Computed values

r2SCAN+rVV10 gives the reaction Ge2H6(g) → GeH3* + GeH3* (dissociative adsorption) at the two atoms of the upper terrace's last dimer (bare Si and bare Si) on otherwise H-covered Si(001)-2×1 with rebonded SB steps (4.73 nm² cell) (remark: not checked against measurements) an energy of adsorption before reaction, with negative values for bound states of -0.38 eV and a product energy referenced to the separated reactants, at the energetically preferred site found of -2.52 eV.